{"compound": "gaseous CBr3I", "system": "name: tribromoiodomethane", "method": "binary-encounter-Bethe (BEB) theory on Hartree-Fock orbitals with an ωB97M-V threshold", "remark": "this method missed its lab check", "maximum total electron ionization cross section σ_max [Å²]": 18.4}
{"compound": "gaseous MgCl(NiPr2)", "system": "name: chloro(diisopropylamido)magnesium", "method": "binary-encounter-Bethe (BEB) theory on Hartree-Fock orbitals with an ωB97M-V threshold", "remark": "this method missed its lab check", "maximum total electron ionization cross section σ_max [Å²]": 23.6}
{"compound": "gaseous GaH3", "system": "name: gallium trihydride", "method": "binary-encounter-Bethe (BEB) theory on Hartree-Fock orbitals with an ωB97M-V threshold", "remark": "this method missed its lab check", "maximum total electron ionization cross section σ_max [Å²]": 4.51}
{"compound": "gaseous Ag(OH)", "system": "name: hydroxosilver", "method": "binary-encounter-Bethe (BEB) theory on G0W0 levels//ωB97X-D3(BJ)", "remark": "not checked against measurements", "maximum total electron ionization cross section σ_max [Å²]": 8.49, "electron energy at the ionization cross section maximum [eV]": 86}
{"compound": "gaseous InH2(NHtBu)", "system": "name: (tert-butylamido)dihydridoindium", "method": "binary-encounter-Bethe (BEB) theory on G0W0 levels//ωB97X-D3(BJ)", "remark": "this method missed its lab check", "maximum total electron ionization cross section σ_max [Å²]": 19.7}
{"compound": "gaseous IO2", "system": "name: iodine dioxide", "method": "binary-encounter-Bethe (BEB) theory on G0W0 levels//ωB97X-D3(BJ)", "remark": "this method missed its lab check", "maximum total electron ionization cross section σ_max [Å²]": 7.72}
{"compound": "gaseous Ru(MeCp)2", "system": "name: bis(methylcyclopentadienyl)ruthenium", "method": "binary-encounter-Bethe (BEB) theory on G0W0 levels//ωB97X-D3(BJ)", "remark": "not checked against measurements", "maximum total electron ionization cross section σ_max [Å²]": 38.4, "electron energy at the ionization cross section maximum [eV]": 70}
{"compound": "gaseous MoCl5(SMe2)", "system": "name: pentachloro(dimethyl sulfide)molybdenum", "method": "binary-encounter-Bethe (BEB) theory on G0W0 levels//ωB97X-D3(BJ)", "remark": "not checked against measurements", "maximum total electron ionization cross section σ_max [Å²]": 33.1, "electron energy at the ionization cross section maximum [eV]": 68}
{"compound": "gaseous GaCl2(NH3)", "system": "name: amminedichlorogallium", "method": "binary-encounter-Bethe (BEB) theory on G0W0 levels//ωB97X-D3(BJ)", "remark": "this method missed its lab check", "maximum total electron ionization cross section σ_max [Å²]": 13.5}
{"compound": "gaseous In(NH3)", "system": "name: ammineindium", "method": "binary-encounter-Bethe (BEB) theory on G0W0 levels//ωB97X-D3(BJ)", "remark": "this method missed its lab check", "maximum total electron ionization cross section σ_max [Å²]": 9.47}
{"compound": "gaseous Sn(acac)", "system": "name: (acetylacetonato)tin", "method": "binary-encounter-Bethe (BEB) theory on G0W0 levels//ωB97X-D3(BJ)", "remark": "this method missed its lab check", "maximum total electron ionization cross section σ_max [Å²]": 20.2}
{"compound": "gaseous AlCl2(OtBu)", "system": "name: (tert-butoxo)dichloroaluminium", "method": "binary-encounter-Bethe (BEB) theory on Hartree-Fock orbitals with an ωB97M-V threshold", "remark": "this method missed its lab check", "maximum total electron ionization cross section σ_max [Å²]": 20.1}
{"compound": "gaseous ZnMe(nPr)", "system": "name: methyl(propyl)zinc", "method": "binary-encounter-Bethe (BEB) theory on G0W0 levels//ωB97X-D3(BJ)", "remark": "this method missed its lab check", "maximum total electron ionization cross section σ_max [Å²]": 15.4}
{"compound": "gaseous TeH(SiMe3)", "system": "name: hydrido(trimethylsilyl)tellurium", "method": "binary-encounter-Bethe (BEB) theory on Hartree-Fock orbitals with an ωB97M-V threshold", "remark": "this method missed its lab check", "maximum total electron ionization cross section σ_max [Å²]": 17.6}
{"compound": "gaseous SnCl(OMe)", "system": "name: chloro(methoxo)tin", "method": "binary-encounter-Bethe (BEB) theory on Hartree-Fock orbitals with an ωB97M-V threshold", "remark": "this method missed its lab check", "maximum total electron ionization cross section σ_max [Å²]": 11.2}
{"compound": "gaseous AsO2H", "system": "name: hydridodioxoarsenic", "method": "binary-encounter-Bethe (BEB) theory on Hartree-Fock orbitals with an ωB97M-V threshold", "remark": "this method missed its lab check", "maximum total electron ionization cross section σ_max [Å²]": 6.00}